| compound | symmetry | theory | result |
|---|---|---|---|
| intermetallic LaCuZn | P-62m, #189 | r²SCAN | interband ε2 at 3 eV 7.7; interband ε2 at 5 eV 7.2 |
| RbAl(SeO3)(SeO4) | R-3m, #166 | r2SCAN shifted to the HSE06 gap | long-wavelength refractive index 1.68; high-frequency dielectric constant ε∞ 2.81; optical constant n at 589 nm 1.70; long-wavelength birefringence 0.071; birefringence Δn at 589 nm 0.076; reciprocal dispersive power 52 |